freestanding ZrO2 membrane with (112) faces and 8 cation layers, derived from the tetragonal P42/nmc polymorph, 3 adsorbed H2O per face per 37 Å² surface unit cell, indices based on a 3.6 × 3.6 × 5.2 Å unit cell; r²SCAN on r²SCAN+rVV10 geometries (remark: not checked against measurements; it may have no barrier to the lower form; some molecules are loosely bound and turn easily; sensitive to the arrangement of H; only metastable); size of the vacuum-level shift from one face to the other 0.00 eV
a free-standing (001) film of 6 cation layers cut from monoclinic (P21/c) Hf0.5Zr0.5O2, Hf and Zr in alternate planes, with 1 NH3 taken up on each face per 27 Å² cell; r²SCAN+rVV10 (remark: not checked against measurements; sensitive to the arrangement of H); size of the vacuum-level shift from one face to the other 0.15 eV; Δ(E_vac − E_VBM) relative to the bare film (bulk VBM, mean of the two faces) -1.17 eV
unsupported (101) slab of rutile SnO2 (space group P42/mnm) containing 6 cation layers, with 1 NH in place of 1 O per face in a 27 Å² surface unit cell; LDA on r²SCAN+rVV10 geometries (remark: not checked against measurements; sensitive to the arrangement of H); size of the vacuum-level shift from one face to the other 0.01 eV
freestanding HfO2 membrane with (110) faces and 8 cation layers, derived from the tetragonal P42/nmc polymorph, 2 adsorbed H2O per face per 26 Å² surface unit cell, indices based on a 3.6 × 3.6 × 5.2 Å unit cell; LDA on r²SCAN+rVV10 geometries (remark: not checked against measurements; it may have no barrier to the lower form; sensitive to the arrangement of H; only metastable); size of the vacuum-level shift from one face to the other 0.00 eV
a free-standing (001) film of 6 cation layers cut from θ (C2/m) Al2O3, indexed on a 11.8 × 2.9 × 5.6 Å cell, 2×1 cell, with 2 × (O replaced by NH) on each face per 34 Å² cell; r²SCAN+rVV10 (remark: not checked against measurements; sensitive to the arrangement of H); size of the vacuum-level shift from one face to the other 0.00 eV; Δ(E_vac − E_VBM) relative to the bare film (bulk VBM, mean of the two faces) -1.27 eV
freestanding (10-10)-oriented film of wurtzite AlN (P63mc, 6 cation layers thick), 2 by 1 cell, each surface having taken up 2 HCl for every 31 Å²; LDA on r²SCAN+rVV10 geometries (remark: not checked against measurements; sensitive to the arrangement of H); size of the vacuum-level shift from one face to the other 0.00 eV
a free-standing (100) film of 8 cation layers cut from rock salt (Fm-3m) MgO, 2×2 cell, with 2 H2O taken up on each face per 35 Å² cell; r²SCAN+rVV10 (remark: not checked against measurements; sensitive to the arrangement of H); size of the vacuum-level shift from one face to the other 0.01 eV; Δ(E_vac − E_VBM) relative to the bare film (bulk VBM, mean of the two faces) 0.18 eV
a free-standing (-201) film of 6 cation layers cut from β (C2/m) Ga2O3, indexed on a 12.2 × 3.0 × 5.8 Å cell, 2×1 cell, with 4 H2O taken up on each face per 45 Å² cell; PBEsol on r²SCAN+rVV10 geometries (remark: not checked against measurements; some molecules are loosely bound and turn easily; sensitive to the arrangement of H); size of the vacuum-level shift from one face to the other 0.01 eV
isolated slab of 6 cation layers cleaved from bulk Fm-3m fluorite CeO2 parallel to (100), H2O coverage of 3 per 29 Å² on each side; PBEsol on r²SCAN+rVV10 geometries (remark: not checked against measurements; some molecules are loosely bound and turn easily; sensitive to the arrangement of H); size of the vacuum-level shift from one face to the other 0.28 eV
6-cation-layer unsupported (001) slab of anatase TiO2 (space group I41/amd), 2 by 2 cell, each surface having taken up 3 NH3 for every 57 Å²; PBEsol on r²SCAN+rVV10 geometries (remark: not checked against measurements; sensitive to the arrangement of H); size of the vacuum-level shift from one face to the other 0.53 eV
unsupported (110) slab of rutile GeO2 (space group P42/mnm) containing 4 cation layers, (2×1) surface cell, 2 × (O → NH) substitution per face per 36 Å²; r²SCAN on r²SCAN+rVV10 geometries (remark: not checked against measurements; sensitive to the arrangement of H); size of the vacuum-level shift from one face to the other 0.01 eV